Simulation summary

r²SCAN gives orthorhombic W$_2$TiTa [Pmma, #51] (2 + 2 superlattice) an average distance between Ta and its 8 nearest neighbours of 2.782 Å. r²SCAN predicts that orthorhombic ordered LiTa$_{0.5}$Nb$_{0.5}$FeSn [Pmn2$_1$, #31] (2 + 2 superlattice) has an average distance between Ta and its 8 nearest neighbours of 2.646 Å.